Simulation summary

r2SCAN+rVV10 run on a-SiO2 slab with 4.1 surface OH per nm², reaction O-[C3H9Si]* + Si(NCO)4 → O-Si(NCO)3* + [C3H9Si]NCO at a full inhibitor layer of (dimethylamino)trimethylsilane (bound by SiMe3(NMe2) + H* → SiC3H9* + C2H7N; 2.8 per nm²), lateral cell area: 1.45 nm² (remark: an unconfirmed saddle; one patch of a glass that a learned potential made; the slab has a lower form) finished: reacting Si-N distance at the transition state (shorter of two) = 1.77 Å, longer of the two Si-N distances involved in the reaction at the transition state = 2.24 Å, reacting Si-O distance at the transition state (shorter of two) = 1.95 Å, longer of the two Si-O distances involved in the reaction at the transition state = 1.95 Å